Simulation summary

the reaction Ir(EtCp)(cod)* + O* → Ir(cyclo[CCH2CH2CHCHCH2CH2CH])(EtCp)* + OH* on Ir(100), cod: 1,5-cyclooctadiene | rev-vdW-DF2 | C–H distance in the transition state, breaking bond 2.07 angstrom | TS H···O distance (bond formation) 1.01 angstrom | ν_imag of the transition state (magnitude, slab frozen) 50 cm^-1 | q_Bader(ads) at the TS -0.17 e | ZPE(TS) − ZPE(reactant state) -0.09 eV
Cl loss from adsorbed Al(CH3)2Cl to give Al(CH3)2* and Cl* on the Al/Ni termination of NiAl(110) after preadsorption of 7.5 CH3/nm², slab area 0.94 × 10⁻¹⁴ cm² per cell | harmonic transition-state theory on optB88-vdW//rev-vdW-DF2 (remark: the same calculation in rev-vdW-DF2 missed its lab check on clean surfaces' barriers; an adsorbed state may be short-lived; the layer has a lower arrangement that the search missed; the barrier may be far too high, as the path may not begin at the reactant's lowest pose; the layer rearranges into a higher form than its reference, and a lower one may exist) | log₁₀ of the forward rate constant kf (s⁻¹) at 200 °C 0.2 | log₁₀ of the forward rate constant kf (s⁻¹) at 300 °C 1.9 | log₁₀ of the forward rate constant kf (s⁻¹) at 400 °C 3.1
splitting of CHCHCHCHCH* into CHCHCHCH* and CH* on the Ni2Al3(10-11) surface with aluminum as the outermost layer | RPBE//rev-vdW-DF2 (remark: not checked against measurements) | ΔEr (each adsorbed species calculated separately) -0.71 eV
gaseous IrF(NH2), name: amidofluoroiridium | binary-encounter-Bethe (BEB) theory on G0W0 levels//ωB97X-D3(BJ) (remark: not checked against measurements; a ground state's spin is unsure) | total EI cross section (70 eV) 10.6 Å² | total EI cross section (100 eV) 10.5 Å² | total EI cross section (200 eV) 8.71 Å² | total EI cross section (500 eV) 5.33 Å² | total EI cross section (1000 eV) 3.28 Å²
initially bare anatase TiO2(001), after adsorbing 0.8 HF per nm², 1.28 nm² cell | r2SCAN+rVV10 (remark: a rebuilt layer, which a real surface needn't reach; from a provisional projection; the starting surface has a lower form) | mean ICOHP in the starting surface of the titanium–oxygen back bonds that remain intact, surface Ti subsequently bonded to 1 added F -4.56 eV | mean ICOHP of the intact Ti–O back bonds after modification, for surface Ti bonded to 1 added F -5.38 eV
non-crystalline In-Ga oxide of metal composition In:Ga = 1:1, Ga atom (bonded to 4 O; 3.97 Å from the defect) at an O vacancy (charge +2; the missing O was bonded to 2 In and 1 Ga; nearest metals In at 1.9 Å, In at 2.3 Å, Ga at 2.6 Å, Ga at 3.1 Å and In at 3.2 Å) | LAK on r2SCAN geometries (remark: such values missed their lab check; a learned potential made the glass) | nuclear quadrupole coupling constant C_Q of ⁷¹Ga 21.6 MHz
Ag_6/RuO2(110) (clean surface), lowest-energy structure found, unreacted with the surface | PBEsol (remark: the same calculation in r2SCAN+rVV10 missed its lab check; the slab's magnetism may be an artefact) | per-atom dissociation energy of the supported cluster into isolated adatoms 0.79 eV | energy to remove one atom from the cluster as an isolated adatom 0.70 eV | ΔE per atom relative to bulk metal 0.66 eV | average binding energy per atom of the supported cluster, free-atom reference (positive = bound) 2.43 eV | splitting energy into 4-atom + 2-atom adsorbed clusters 0.63 eV | splitting energy into 3-atom + 3-atom adsorbed clusters 0.82 eV
zinc-blende GaP [F-43m], Ni on Ga's site, net spin 3 μB at charge 0 and 2 μB at charge -1 | DD-r2SCAN + one-dimensional multiphonon theory with HSE06 coupling (remark: from an extrapolated curve; such values missed their lab check badly, and real capture can be far faster) | σp(T = 300 K) for direct multiphonon capture of a hole at a defect of charge -1 5.4e-16 cm²
hexagonal wurtzite Al0.86B0.14N(0001) slab between the N-terminated (111) surfaces of two VN electrodes shorted together, 8 cation planes thick, ordered alloy with zigzag chains of the rarer cation, rock-salt VN strained to fit the film, single domain, at the interface that the polarization points away from | r2SCAN+rVV10 (remark: not checked against measurements; an electrode reconstructed; an interface reacted) | interfacial N–V contact density (N in the film, V in the electrode) 10.8 per nm² | minimum d(N–V) across the interface (film N, electrode V) 1.73 angstrom | average N(film)–V(electrode) bond length 2.10 angstrom | interfacial B–V contact density (B in the film, V in the electrode) 1.8 per nm² | minimum d(B–V) across the interface (film B, electrode V) 2.35 angstrom | average B(film)–V(electrode) bond length 2.35 angstrom
surface reaction CoCl2* + H* → CoCl* + HCl* on an Co/Si-terminated CoSi(100) slab precovered with 15.4 H adatoms per nm², slab area 1.17 × 10⁻¹⁴ cm² per cell | r2SCAN+rVV10//rev-vdW-DF2 (remark: this method puts whole depositions too far uphill; the energy of spin polarization is rev-vdW-DF2's; the program warned about an electronic state; the slab's lower magnetic state isn't used) | ΔEr (each adsorbed species calculated separately) 0.81 eV
In-Ga-Zn oxide (amorphous, 1:3:2 metal atomic ratio), O atom (of a hydroxyl; neighbours Ga at 1.92 Å (which has 5 O), In at 2.18 Å (5 O); H at 0.980 Å; 0.98 Å from the defect) at interstitial H (charge +1; as a hydroxyl; nearest metals Ga at 2.5 Å, In at 2.6 Å, Zn at 2.7 Å, Ga at 2.9 Å and Ga at 3.3 Å), 1 eV broadening, energies calibrated against the measured ZnO peak | r2SCAN with a full core hole (remark: not checked against measurements; a learned potential made the glass) | O K-edge absorption cross section at the 1st of 3 peaks 1.28 Mb | O K-edge XAS peak cross-section (peak 2 of 3) 0.92 Mb | oxygen K-edge X-ray absorption cross section at peak 3 of 3 0.49 Mb
an O vacancy with added 2 H near the interface of Al2O3 on Ga-terminated GaAs(001), 0.1 Å into the amorphous Al2O3 from interface 1, the upper cation-terminated (001) face of GaAs against Al2O3 | HSE06 (remark: one site in one model; shallow levels aren't counted; the passivant doesn't stay bonded at the defect; includes a wider rearrangement of the stack) | equilibrium trap charge state with the Fermi level at Ev of GaAs 4 e | stable defect charge state at EF = EC of GaAs 0.00 e
gaseous Hf(NMe2)3(SMe)⁺, doublet, cation of: tris(dimethylamido)(methanethiolato)hafnium | ωB97X-D3(BJ) | minimum Hf–N distance between central atom and ligand 1.995 angstrom | maximum centre-to-ligand Hf–N distance 2.244 angstrom | Hf–S interatomic distance 2.401 angstrom | minimum bond angle θ(N–Hf–N) 100 degrees | largest N–Hf–N bond angle 112 degrees | smallest angle subtended at hafnium by its nitrogen and sulfur neighbours 105 degrees
Sc diffusion in bulk fcc Rh | r²SCAN (remark: this method missed its lab check) | substitutional Sc energy relative to the most stable Sc site there 0.00 eV | energy of substitutional Sc paired with an Rh-site vacancy, relative to the lowest-energy Sc state there 1.69 eV
C replacing O, plus added H, near the interface of an amorphous HfO2 layer on amorphous InGaZnO4, 3.1 Å into the a-InGaZnO4 from interface 1 | HSE06 (remark: one site in one model; the passivant doesn't stay bonded at the defect; its depth differs with its charge; this method missed its lab check) | isotropic 115In hyperfine parameter at the most spin-polarized atom in charge state +4 7804.9 MHz
aqueous cleavage of the Si-O bond of Si(OH)2-O in the ring Si(OH)2O(SiH2O)3 (a cluster model of SiO2) by two HF, reactants plus 3 explicit H2O, preformed etchant complex conc. 1 M, associative mechanism | ωB97M-V/C-PCM//B3LYP-D4 (remark: this method missed its lab check; the change with temperature is unreliable) | common logarithm of the transition-state theory (TST) rate per bond per second with 1 molar pre-associated etchant at 80 °C 1.8